{"formula": "short-circuited IrO₂(100)/Pca2_1-Hf₀.₅Zr₀.₅O₂(001)/IrO₂(100) heterostructure with each electrode terminated by its O plane", "case": "8 cation planes thick, ordered alloy, rutile IrO2 strained to fit the film, abrupt single-domain model, polarization counted from cubic fluorite, with 1/2 O added for each outermost cation at its top interface, polarized toward the top interface, reached by spontaneous reversal from the opposite polarity", "xc": "PBEsol with a finer k-mesh on r2SCAN+rVV10 geometries", "remark": "the same calculation in HSE06 missed its lab check", "electron barrier height for polarization directed away from the interface [eV]": 3.18, "electron barrier height for polarization directed toward the interface [eV]": 2.27, "depth of the valence-band maximum below the electrode Fermi level (P away from the interface) [eV]": 0.85, "hole Schottky barrier height with polarization pointing toward the interface [eV]": 1.76}
{"formula": "shorted MIM structure with ZrN(001) plates and a (001)-oriented Pca2_1 Hf₀.₅Zr₀.₅O₂ insulator", "case": "cation-ordered monodomain film of 8 cation layers, rocksalt ZrN electrodes strained to the film lattice, sharp interfaces, P relative to cubic fluorite", "xc": "r2SCAN+rVV10", "remark": "the same calculation in HSE06 missed its lab check", "electron barrier height for polarization directed away from the interface [eV]": 1.14, "electron barrier height for polarization directed toward the interface [eV]": 1.14, "depth of the valence-band maximum below the electrode Fermi level (P away from the interface) [eV]": 3.47, "hole Schottky barrier height with polarization pointing toward the interface [eV]": 3.47}
{"formula": "short-circuited WN(0001)/Pca2_1-HfO₂(001)/WN(0001) heterostructure with each electrode terminated by its N plane", "case": "8 cation layers thick, NiAs-type WN strained to match the film, abrupt interfaces, single domain, polarization referenced to cubic fluorite", "xc": "PBEsol on r2SCAN+rVV10 geometries", "remark": "the same calculation in HSE06 missed its lab check; the electrode is strained by up to 6.7%; an electrode reconstructed", "electron barrier height for polarization directed away from the interface [eV]": 1.48, "hole Schottky barrier height with polarization pointing toward the interface [eV]": 0.03}
{"formula": "shorted capacitor of tetragonal (P4mm) BaTiO3 (001) between Ru(0001) electrodes", "case": "11 cation planes thick, ending in TiO2, hcp Ru strained to fit the film, abrupt single-domain model", "xc": "r2SCAN+rVV10", "remark": "the same calculation in HSE06 missed its lab check; carriers spilled into the film in r2SCAN+rVV10, so barriers and fields reflect a pinned band edge, not the interface", "electron barrier height for polarization directed away from the interface [eV]": 0.04, "electron barrier height for polarization directed toward the interface [eV]": -0.28, "depth of the valence-band maximum below the electrode Fermi level (P away from the interface) [eV]": 2.15, "hole Schottky barrier height with polarization pointing toward the interface [eV]": 2.47}